{"compound": "a-Si0.57Ge0.43O2", "method": "DFT (r2SCAN)", "remark": "a learned potential made the glass", "static dielectric constant ε0": 4.47}
{"compound": "a-Hf0.52Al0.39Zr0.09O1.805", "method": "DFT (r2SCAN)", "remark": "a learned potential made the glass", "static dielectric constant ε0": 15.9}
{"compound": "a-In0.46Ge0.22Sn0.19Zn0.13O1.64", "method": "DFT (r2SCAN)", "remark": "a learned potential made the glass", "static dielectric constant ε0": 14.7}
{"compound": "amorphous As34Se66", "method": "DFT (r2SCAN)", "remark": "a learned potential made the glass", "static dielectric constant ε0": 9.85}
{"compound": "a-Zr0.64La0.36O1.82", "method": "DFT (r2SCAN)", "remark": "a learned potential made the glass", "static dielectric constant ε0": 23.7}
{"compound": "amorphous Si57La38Al5 oxide", "method": "DFT (r2SCAN)", "remark": "a learned potential made the glass", "static dielectric constant ε0": 11.8}
{"compound": "a-Sn0.53Al0.36Zn0.11O1.71", "method": "DFT (r2SCAN)", "remark": "a learned potential made the glass", "static dielectric constant ε0": 12.3}
{"compound": "a-Si0.66B0.24P0.1O1.93", "method": "DFT (r2SCAN)", "remark": "a learned potential made the glass", "static dielectric constant ε0": 3.82}
{"compound": "a-SiMgBOxNy (Si:Mg:B = 61:23:16, O:N = 53:47)", "method": "DFT (r2SCAN)", "remark": "a learned potential made the glass", "static dielectric constant ε0": 7.59}
{"compound": "a-AlHfZrOxNy (Al:Hf:Zr = 39:33:28, O:N = 85:15)", "method": "DFT (r2SCAN)", "remark": "a learned potential made the glass", "static dielectric constant ε0": 16.6}
{"compound": "amorphous Ge53Zr47 oxide", "method": "DFT (r2SCAN)", "remark": "a learned potential made the glass", "static dielectric constant ε0": 13.2}
{"compound": "a-Al0.55Ba0.25Zr0.2O1.475", "method": "DFT (r2SCAN)", "remark": "a learned potential made the glass", "static dielectric constant ε0": 11.8}
{"compound": "a-LaHfOxNy (La:Hf = 61:39, O:N = 72:28)", "method": "DFT (r2SCAN)", "remark": "a learned potential made the glass", "static dielectric constant ε0": 24.9}
{"compound": "amorphous In62Hf30Sn8 oxide", "method": "DFT (r2SCAN)", "remark": "a learned potential made the glass", "static dielectric constant ε0": 15.8}
{"compound": "a-HfAlOxNy (Hf:Al = 77:23, O:N = 82:18)", "method": "DFT (r2SCAN)", "remark": "a learned potential made the glass", "static dielectric constant ε0": 19.3}
{"compound": "a-Ge37S21Se42", "method": "DFT (r2SCAN)", "remark": "a learned potential made the glass", "static dielectric constant ε0": 9.84}